Compound, Space group, Case, Theory, Remark, ΔEf [eV]
La6SnGe, P4/mmm, "neutral La vacancy (next to 8 La and 4 Sn), 32-atom cell, from the pure elements", hybrid DFT (HSE06), doubtful: it includes the strain energy of another functional's geometry, 1.17
ZrV4W, F-43m, "neutral V-on-Zr antisite, 24-atom cell, from the pure elements", hybrid DFT (HSE06), doubtful: it includes the strain energy of another functional's geometry, 0.06